SmRh6Be2In (Fm-3m)
functional: r2SCAN
mass per unit volume: 10.05 g/cm³
formation energy ΔE_cp relative to the most competing phases: 244 meV/atom
N(E_F): 0.84 per eV per atom

ErS₂ (P4/nmm)
functional: r2SCAN
mass per unit volume: 6.68 g/cm³
formation energy ΔE_cp relative to the most competing phases: 98 meV/atom
N(E_F): 0.14 per eV per atom

Zr5MnSb3 (P-62m)
functional: r2SCAN
mass per unit volume: 7.64 g/cm³
formation energy ΔE_cp relative to the most competing phases: 56 meV/atom
cohesive energy E_c: 5.02 eV atom⁻¹
N(E_F): 0.56 per eV per atom

KBaP (F-43m)
functional: r2SCAN+rVV10
mass per unit volume: 3.14 g/cm³
cohesive energy E_c: 3.11 eV atom⁻¹